DFT results

TiPt2 (No. 63) by PBEsol -> room-temperature resistivity 64.2 μΩ cm
TiRhCu2 (No. 123) by r²SCAN -> room-temperature resistivity 42.4 μΩ cm
CaPdZnGa2 (No. 119) by PBEsol -> room-temperature resistivity 18.3 μΩ cm
V4In2CO (P-3m1) by r²SCAN -> room-temperature resistivity 63.0 μΩ cm
Nb2RhSi2 (No. 127) by r²SCAN -> room-temperature resistivity 79.4 μΩ cm
HfRe (No. 221) by r²SCAN -> room-temperature resistivity 5.8 μΩ cm
ScPtPd2 (No. 123) by r²SCAN -> room-temperature resistivity 11.6 μΩ cm
SrZn2AlSi (No. 44), on the lattice of CaZn2AlSi by r²SCAN -> room-temperature resistivity 12.2 μΩ cm
PdPt3 (No. 139), on the lattice of PdCu3 by PBEsol -> room-temperature resistivity 4.7 μΩ cm
Y2IrNiB2N2 (No. 115) by PBEsol -> room-temperature resistivity 22.9 μΩ cm
TiRuCu4 (No. 216) by PBEsol -> room-temperature resistivity 71.7 μΩ cm
NbTi2Mo5 (No. 139), on the lattice of NbW2Mo5 by PBEsol -> room-temperature resistivity 9.5 μΩ cm
WNbMoAl (No. 99), on the lattice of TiNbMoAl by PBEsol -> room-temperature resistivity 74.2 μΩ cm
Ti3Mo5 (P4mm) by r²SCAN -> room-temperature resistivity 38.7 μΩ cm
TiCuGaAl (Pmmm), on the lattice of HfCuGaAl by r²SCAN -> room-temperature resistivity 16.8 μΩ cm
Lu4CNO2 (No. 139) by r²SCAN -> room-temperature resistivity 17.7 μΩ cm
ZrV4W (No. 216) by r²SCAN (remark: doubtful) -> room-temperature resistivity 141.0 μΩ cm
TaWMo2 (Cmmm) by r²SCAN -> room-temperature resistivity 4.7 μΩ cm
La2Cu2GeSi (No. 99), on the lattice of La2Ru2GeSi by PBEsol -> room-temperature resistivity 60.6 μΩ cm
MgTiCuPt (No. 119), on the lattice of MgTiIrPt by r²SCAN -> room-temperature resistivity 31.9 μΩ cm
Hf2ZrNbN4 (P-6m2) by PBEsol -> room-temperature resistivity 29.1 μΩ cm
CaZnCuGe2 (No. 119) by r²SCAN -> room-temperature resistivity 10.7 μΩ cm
V2CGa (No. 166) by r²SCAN -> room-temperature resistivity 24.6 μΩ cm
BaZn (No. 221) by PBEsol -> room-temperature resistivity 23.7 μΩ cm